{"compound": "MnFe₅Pd₂", "space_group": "Pmmm, no. 47", "system": "+2% biaxial strain in the (001) plane, other dimensions held", "method": "PBEsol", "net magnetization [Bohr magnetons per atom]": 2.25}
{"compound": "KCuPS₄", "space_group": "I4̄, no. 82", "method": "mBEEF", "highest spin magnetic moment among all atomic sites [μB]": 0.374}
{"compound": "Ti₂Ag", "space_group": "I4/mmm, no. 139", "system": "-0.75% uniaxial strain along [001]", "method": "mBEEF", "mean atomic volume [Å³ per atom]": 16.9}
{"compound": "Ga5Sb2AsS3", "space_group": "Pmm2", "method": "PET-OMAD-S (machine-learned potential)", "mean atomic volume [Å³ per atom]": 25.5}